compound	system	functional	remark	lowest removal energy found among the sites, with any ligands supplied by the surface [eV]
α-quartz SiO$_{2}$(0001) with 9.7 F per nm², after adsorption of 2.8 HF per nm²	removal of one surface atom as SiF4(g), simulation cell with a 1.44 nm² cross-section parallel to the surface	r²SCAN+rVV10	not checked against measurements; a rebuilt layer, which a real surface needn't reach; an upper bound	2.85
initially bare Ge(100), with buckled dimers (p(2×2)), after adsorbing 9.4 I per nm²	removal of one surface atom as GeI2(g), 1.28 nm² cell	rev-vdW-DF2//r²SCAN+rVV10	not checked against measurements; a rebuilt layer, which a real surface needn't reach; an upper bound	1.14
O-adsorbed Rh(111) (θ = 16.1 O/nm², initially adsorbate-free surface)	removal of one surface atom as RhO2(g), simulation cell with a 0.75 nm² cross-section parallel to the surface	RPBE//r²SCAN+rVV10	not checked against measurements; an upper bound; its electronic state is in doubt; r2SCAN+rVV10's magnetism here may be an artefact	1.44
initially bare Ag(100), after adsorbing 18.1 F per nm²	removal of one surface atom as Ag(g), 1.33 nm² cell	r²SCAN+rVV10	not checked against measurements; a rebuilt layer, which a real surface needn't reach; an upper bound	3.83